Computed values

r2SCAN meta-GGA gives trigonal Fe<sub>9</sub>Al<sub>2</sub>Si (P-3m1, trigonal) a V/N of 11.9 Å^3/atom.

SCAN+rVV10 predicts that tetragonal La<sub>2</sub>Li<sub>3</sub>AlSn<sub>4</sub> (P-4m2, tetragonal) (remark: doubtful: it includes the strain energy of another functional's geometry) has a formation energy per atom of -0.69 eV/atom.

GGA-PBEsol gives trigonal Fr<sub>2</sub>TiH<sub>6</sub> (P-3m1, trigonal) (remark: doubtful) a CBM effective mass of 1.52 mₑ.

SevenNet-0 (machine-learned potential) gives CsFeF6 (R-3m) a Voigt–Reuss–Hill shear modulus of 2.42 GPa, a Young's modulus (Voigt–Reuss–Hill average) of 6.69 GPa, a C11 of 13.20 GPa, a C12 of 8.85 GPa, a C13 of 3.62 GPa and a C33 of 30.23 GPa.

PET-MAD-S 1.6 (machine-learned potential) predicts that cubic Rb<sub>2</sub>LiCdF<sub>6</sub> (Fm-3m, cubic) ((001)-plane biaxial strain: +1%, cell clamped out of plane) has an E<sub>strain</sub> of 0.824 meV per atom and a mean in-plane stress (negative in compression) of 0.881 GPa.

MGGAC predicts that monoclinic HgSiSe (P2<sub>1</sub>/m, monoclinic) has an optical reflectance for 589 nm light of 62.44 %, a RI at 193 nm of 0.986 and an extinction coefficient at 193 nm of 1.685.

GAM predicts that Pt3Fe4 (I4/mmm) (remark: doubtful: it includes the strain energy of another functional's geometry) has a formation energy per atom of -0.11 eV/atom.

rVV10 gives triclinic C<sub>6</sub>H<sub>16</sub>O<sub>14</sub> (P-1, triclinic) ((001)-plane biaxial strain: -1.5%, cell clamped out of plane) a CBM effective mass of 0.67 mₑ.

PET-OMAD-S (machine-learned potential) gives N-Nb2O5 (C2/m) (+3% biaxial strain in the (100) plane, other dimensions held) an E<sub>strain</sub> of 26.76 meV per atom and a mean in-plane stress (negative in compression) of 9.429 GPa.

SevenNet-0 (machine-learned potential) predicts that rhombohedral Ti<sub>2</sub>RuAl<sub>2</sub> (R3m, rhombohedral) has a Voigt–Reuss–Hill shear modulus of 18.39 GPa, a Young's modulus (Voigt–Reuss–Hill average) of 52.58 GPa, a C11 of 142.2 GPa, a C12 of 97.00 GPa, a C13 of 108.0 GPa and a C33 of 263.3 GPa.

GGA-PBEsol predicts that Co2Cu5Ni5 (C2/m) (+1.5% biaxial strain in the (001) plane, other dimensions held) has a near-E<sub>F</sub> spin polarization of -54.25 %, a largest atomic spin magnetic moment of 1.759 Bohr magnetons, an E<sub>strain</sub> of 6.363 meV per atom and a mean in-plane stress (negative in compression) of 6.068 GPa.

HSE06+D3 gives C3H12AlN (R3m) (at 3 GPa) a theoretical E<sub>g</sub> of 6.77 eV.